{"formula": "Pd4Au3Sn2", "sg": "C2/m", "case": "(100) surface, 8.4 Å film", "xc": "PBEsol", "work function [eV]": 4.68}
{"formula": "PdNiIn3", "sg": "P-3m1", "case": "(10-10) surface, 11.5 Å film", "xc": "PBEsol", "work function [eV]": 4.46}
{"formula": "NbSiSb(100)", "sg": "P4/nmm", "case": "film 7.3 angstroms in thickness", "xc": "r2SCAN", "work function [eV]": 4.34}
{"formula": "ZnAg2La3(110)", "sg": "P4/mmm", "case": "film 7.9 angstroms in thickness", "xc": "HSE06", "work function [eV]": 2.99}
{"formula": "V3Sc2O8(100)", "sg": "C2/m", "case": "film 9.9 angstroms in thickness", "xc": "PBEsol", "work function [eV]": 1.77}
{"formula": "Sc4FeCo3", "case": "(100) film, about 9 Å thick ({110} on the underlying cubic axes)", "xc": "PBEsol", "work function [eV]": 4.00}
{"formula": "Ag8Y3(110)", "sg": "C2/m", "case": "film 7.6 angstroms in thickness", "xc": "r2SCAN", "remark": "doubtful: the cells may differ in a second way, such as a distortion that only some of them made, so their differences needn't come from the stated change", "work function [eV]": 3.76}
{"formula": "Rh2BaF12", "sg": "P-1", "case": "sheet, N = 2 layers", "xc": "LDA", "work function [eV]": 8.65}
{"formula": "ScTiNi2", "sg": "P4/mmm", "case": "(110) surface, 4.3 Å film", "xc": "BEEF-vdW", "work function [eV]": 3.66}
{"formula": "AuAg3", "sg": "Cmcm", "case": "(001) surface, 9.4 Å film", "xc": "BLYP", "remark": "doubtful: the k-mesh, or the interpolation on it, may be too coarse", "work function [eV]": 4.11}
{"formula": "NiFe2Te2", "case": "vanadium-for-iron substitution in a sheet, 1 out of 8", "xc": "r2SCAN", "remark": "doubtful", "work function [eV]": 4.30}
{"formula": "MnV2Ti2(101)", "sg": "I4/mmm", "case": "film 11.8 angstroms in thickness", "xc": "HSE06", "work function [eV]": 3.46}
{"formula": "ZnPt5Sc2(100)", "sg": "Pbam", "case": "film 11.1 angstroms in thickness", "xc": "HSEsol", "work function [eV]": 4.07}
{"formula": "BaRh2Zn", "sg": "R3m", "case": "(11-20) surface, 10.9 Å film", "xc": "HISS+SOC", "work function [eV]": 3.01}
{"formula": "Y2Ni2Cu3", "sg": "C2/m", "case": "(100) surface, 4.4 Å film", "xc": "BEEF-vdW", "work function [eV]": 3.19}
{"formula": "GaNi2La2(100)", "sg": "P4/mbm", "case": "film 3.6 angstroms in thickness", "xc": "mBEEF", "work function [eV]": 2.37}